Computed values

ordered Cd₀.₅Hg₀.₅Se₀.₅Te₀.₅ [R3m], +1% uniaxial strain along [0001]
functional: PET-OMAD-S (machine-learned potential)
volume: 31.6 Å³/atom

ordered Sc₁.₅Al₁.₅YN₄ [Cm], -1.6% biaxial strain in the (010) plane
functional: GGA-PBE
volume: 11.4 Å³/atom

YZr₂Ni₃Al₃ intermetallic [Imm2], +1.2% biaxial strain in the (001) plane
functional: MACE-MPA-0 (machine-learned potential)
volume: 16.9 Å³/atom

MgIn2Se4 [Fd-3m]
functional: PBE+D3(BJ)
volume: 25.8 Å³/atom